Crystal	Symmetry	Case	Functional	Input bandgap (HSE06+SOC) [eV]
Rb$_2$InAlSn$_4$	P2$_1$	temperature: 900, bands: hse06, carriers: electrons, doping: 19	r2SCAN's bands fitted to HSE06's (with spin-orbit coupling)	0.65
zirconium dibromide (ZrBr$_2$)	P6$_3$/mmc	temperature: 900, bands: hse06, carriers: holes, doping: 19	r2SCAN's bands fitted to HSE06's (with spin-orbit coupling)	1.08
NaAgIn$_2$Se$_4$	P2/m	-	r2SCAN's bands fitted to HSE06's (with spin-orbit coupling)	0.54
Ag$_2$InAlTe$_4$	I$\bar{4}$	-	r2SCAN's bands fitted to HSE06's (with spin-orbit coupling)	1.32
corundum-type In2O3	R-3c	temperature: 900, bands: hse06, carriers: electrons, doping: 19	r2SCAN's bands fitted to HSE06's (with spin-orbit coupling)	2.73
LuCuZnAs$_2$	P3m1	temperature: 900, bands: hse06, carriers: electrons, doping: 19	r2SCAN's bands fitted to HSE06's (with spin-orbit coupling)	0.46
La$_3$Cu$_3$Bi$_2$Sb$_2$	I2$_1$3	temperature: 300, bands: hse06, carriers: holes, doping: 19	r2SCAN's bands fitted to HSE06's (with spin-orbit coupling)	0.26
rock-salt strontium telluride	-	-	r2SCAN's bands fitted to HSE06's (with spin-orbit coupling)	2.15
Hg$_2$W$_3$MoSe$_6$S$_2$	R$\bar{3}$m	-	r2SCAN's bands fitted to HSE06's (with spin-orbit coupling)	0.60
BiCuOSe	P4/nmm	temperature: 600, bands: hse06, carriers: holes, doping: 19	r2SCAN's bands fitted to HSE06's (with spin-orbit coupling)	0.77
LuAu$_3$O$_6$	C2/m	temperature: 900, bands: hse06, carriers: electrons, doping: 19	r2SCAN's bands fitted to HSE06's (with spin-orbit coupling)	2.52
AgCd$_2$GaTe$_4$	I$\bar{4}$2m	temperature: 300, bands: hse06, carriers: electrons, doping: 19	r2SCAN's bands fitted to HSE06's (with spin-orbit coupling)	1.18
Ba$_3$C$_4$N$_2$	P2$_1$/c	temperature: 900, bands: hse06, carriers: electrons, doping: 19	r2SCAN's bands fitted to HSE06's (with spin-orbit coupling)	2.95
scheelite-type PWO	I4$_1$/a	temperature: 900, bands: hse06, carriers: electrons, doping: 19	r2SCAN's bands fitted to HSE06's (with spin-orbit coupling)	4.17
ordered Hg$_{0.5}$Zn$_{0.5}$Se	Pna2$_1$	temperature: 600, bands: hse06, carriers: electrons, doping: 19	r2SCAN's bands fitted to HSE06's (with spin-orbit coupling)	0.93
CdZn2O3	Cc	-	r2SCAN's bands fitted to HSE06's (with spin-orbit coupling)	1.72
ScSiTe$_3$	R$\bar{3}$	temperature: 600, bands: hse06, carriers: electrons, doping: 19	r2SCAN's bands fitted to HSE06's (with spin-orbit coupling)	1.09
ordered Hg$_{0.25}$Cd$_{0.75}$Se$_2$	R$\bar{3}$	temperature: 600, bands: hse06, carriers: electrons, doping: 19	r2SCAN's bands fitted to HSE06's (with spin-orbit coupling)	1.08
Sr$_4$PtAs$_2$	I$\bar{4}$2d	temperature: 900, bands: hse06, carriers: electrons, doping: 19	r2SCAN's bands fitted to HSE06's (with spin-orbit coupling)	1.37
AuSi2P3	Cc	temperature: 600, bands: hse06, carriers: electrons, doping: 19	r2SCAN's bands fitted to HSE06's (with spin-orbit coupling)	0.67
Au$_6$Sn$_7$Si$_3$P$_{12}$	C2	-	r2SCAN's bands fitted to HSE06's (with spin-orbit coupling)	0.40
In2GeS	I-42d	temperature: 900, bands: hse06, carriers: holes, doping: 19	r2SCAN's bands fitted to HSE06's (with spin-orbit coupling)	0.60
cubic Li3Bi	Fm-3m	temperature: 300, bands: hse06, carriers: electrons, doping: 19	r2SCAN's bands fitted to HSE06's (with spin-orbit coupling)	0.20
RuInGa$_2$	Pmn2$_1$	temperature: 300, bands: hse06, carriers: holes, doping: 19	r2SCAN's bands fitted to HSE06's (with spin-orbit coupling)	0.69
Y$_3$Au$_3$Sb$_4$	I$\bar{4}$3d	temperature: 300, bands: hse06, carriers: electrons, doping: 19	r2SCAN's bands fitted to HSE06's (with spin-orbit coupling)	0.86
YBiTe$_3$	R$\bar{3}$m	temperature: 600, bands: hse06, carriers: holes, doping: 19	r2SCAN's bands fitted to HSE06's (with spin-orbit coupling)	0.36
BiInTe	Pnma	temperature: 600, bands: hse06, carriers: electrons, doping: 19	r2SCAN's bands fitted to HSE06's (with spin-orbit coupling)	0.28
ordered Mg$_{0.5}$Zn$_{0.5}$Sb$_2$	Pc	temperature: 900, bands: hse06, carriers: holes, doping: 19	r2SCAN's bands fitted to HSE06's (with spin-orbit coupling)	1.25
Li$_3$ScTi$_4$Co$_2$Ni$_3$Ge$_5$	C2	temperature: 600, bands: hse06, carriers: holes, doping: 21	r2SCAN's bands fitted to HSE06's (with spin-orbit coupling)	1.14
Cu$_2$ZnGeTeS$_3$	Cm	-	r2SCAN's bands fitted to HSE06's (with spin-orbit coupling)	1.20
CdSb2Br2	R-3m	temperature: 900, bands: hse06, carriers: electrons, doping: 19	r2SCAN's bands fitted to HSE06's (with spin-orbit coupling)	1.01
Te7Se2	P2/c	temperature: 300, bands: hse06, carriers: holes, doping: 19	r2SCAN's bands fitted to HSE06's (with spin-orbit coupling)	1.11